Computed values

With DFT-r2SCAN, we obtain for Pd5Sc (#189) a resistivity times mean free path along worst axis of 17.7 ×10⁻¹⁶ Ω m².

With DFT-r2SCAN, we obtain for F6Mg2Zn (#164) an electron density of states mass of 0.55 m_e, an effective density of conduction states at 300 K of 1e+19 per cm³, a distance to the next conduction band of 1.95 eV, a hole density of states mass of 36 m_e, an effective density of valence states at 300 K of 5.5e+21 per cm³ and a distance to the next valence band of 0.00 eV.

Calculations on In2Pd5Ti (#139) with DFT-r2SCAN yield a bulk modulus of 158 GPa.

Calculations on AlMnW (#107) with DFT-r2SCAN yield a largest spin moment within a sphere of 0.53 μB.

With DFT-r2SCAN, we obtain for AgAs4Ni3Sr2 (#115) an interband ε2 (0.5 eV) of 58, an interband ε2 (0.75 eV) of 51, an interband ε2 (1 eV) of 38, an interband ε2 (1.25 eV) of 20, an interband ε2 (1.5 eV) of 14 and an interband ε2 (2 eV) of 6.3.

With r2SCAN+rVV10, we obtain for AsBaPt (#187) a permittivity at 633 nm (ε1) of -5.7 and a permittivity at 633 nm (ε2) of 7.9.

Calculations on NiSn (#194) with DFT-r2SCAN yield a unscreened plasma energy of free electrons of 7.11 eV, a least unscreened plasma energy over polarisations of 5.47 eV, a lowest plasmon of 14.95 eV, a sunlight absorbed by an opaque piece of 36 %, a daylight through a 10 nm film of 28 % and a width of hyperbolic range of 0.18 eV.

With DFT-r2SCAN, we obtain for F6PbRb2Sr (#225) a nearest neighbours (Sr–F) of 2.36 Å, a nearest neighbours (Pb–F) of 2.40 Å and a nearest neighbours (Rb–F) of 3.37 Å.

With DFT-r2SCAN, we obtain for Ag3Zr (#59) a unscreened plasma energy of free electrons of 3.81 eV, a least unscreened plasma energy over polarisations of 3.27 eV, a lowest plasmon of 10.31 eV, a plasmonic quality −ε1/ε2 at 633 nm of 0.08, a sunlight absorbed by an opaque piece of 44 % and a daylight through a 10 nm film of 29 %.

With r2SCAN+rVV10, we obtain for Rb2KRhCl6 (P-3m1) an energy of formation of -1.8 eV per atom.

With r2SCAN+rVV10, we obtain for AgBr6KY (#5) a distance to the next valence band of its spin of 0.12 eV.

Calculations on MgIn2Te2Se2 (C2) with DFT-HSE06 yield a calculated band gap of 1.9 eV.

Calculations on AgBr5Hg2 (#8) with r2SCAN+rVV10 yield a mean Bader charge (Ag) of 0.54 e, a mean Bader charge (Hg) of 0.74 e and a mean Bader charge (Br) of -0.40 e.

With DFT-r2SCAN, we obtain for LaNi4Sn2Y (#187) an energy of formation of -0.5 eV per atom.

Calculations on Pd2BiSb (Pbcm) with DFT-r2SCAN yield a field gradient Vzz (Bi) of 7.97 ×10²¹ V/m², a field gradient's asymmetry (Bi) of 0.88, a quadrupole coupling size (Bi) of 81.3 MHz, a highest NQR line (Bi) of 12.7 MHz, a field gradient Vzz (Sb) of 3.80 ×10²¹ V/m² and a field gradient's asymmetry (Sb) of 0.73.

Calculations on Br2Ca3Fe2O5 (#139) with DFT-HSE06 yield a calculated band gap of 3.7 eV.